{"formula": "InGaZnO4 in the amorphous state", "case": "In atom (neighbours O at 2.15, 2.16, 2.20, 2.21, 2.26 and 2.35 Å; nearest metal Zn at 3.16 Å; 5.27 Å from the defect) at an O vacancy (charge +1; the missing O was bonded to 2 In and 2 Zn; nearest metals Zn at 1.9 Å, In at 2.1 Å, In at 2.4 Å, Ga at 3.0 Å and Zn at 3.4 Å)", "xc": "HSE06 on r²SCAN geometries", "remark": "not checked against measurements; a learned potential made the glass; it may ionize in a larger cell; this method's Ga and In couplings were 30 to 70% too small in two measured radicals; the isotropic part lacks core polarization; this form is never the stable one in HSE06", "isotropic ¹¹⁵In hyperfine coupling [MHz]": 77.2, "principal ¹¹⁵In hyperfine value (smallest in size) [MHz]": 76.4, "principal ¹¹⁵In hyperfine value (middle in size) [MHz]": 76.5, "principal ¹¹⁵In hyperfine value (largest in size) [MHz]": 78.7}